Formula & Space group & System & Theory & Remark & Result \\
\hline
rhombohedral ZnMgTe$_{2}$ & #160 & point defect In$_{\mathrm{Zn}}$, 1-in-7 replacement & MACE-MPA-0+D3(BJ) (machine-learned potential) & - & ΔE$_{sub}$ 0.45 eV \\
monoclinic Al$_{2}$Ga$_{3}$P$_{5}$ & #8 & neutral point defect v$_{\mathrm{Al}}$ (site 2 of 2), 30 atoms per supercell & PBEsol & - & average outward displacement of the defect's nearest neighbors -0.203 Å; max. displacement of host atoms 0.212 Å \\
BN & F-43m & (110) surface, 9.0 Å film & r2SCAN & doubtful: it includes the strain energy of another functional's geometry & surface energy γ 2.96 J m-2 \\
GaInSSe & - & two-dimensional structure & PBEsol & doubtful & electron affinity 4.45 eV \\